Simulation summary

Pd₂Ni₂Si [Cmmm], 1/1 SL by DFT (r2SCAN) -> reflectance at 589 nm 57.58 %, refractive index at a wavelength of 589 nm 2.538, imaginary refractive index (589 nm) 3.378, refractive index at a wavelength of 193 nm 1.280, imaginary refractive index (193 nm) 1.730
BiSnNiSb [Pm], 1/1 SL by DFT (r2SCAN) -> reflectance at 589 nm 53.97 %, refractive index at a wavelength of 589 nm 2.821, imaginary refractive index (589 nm) 3.148, refractive index at a wavelength of 193 nm 0.924, imaginary refractive index (193 nm) 1.910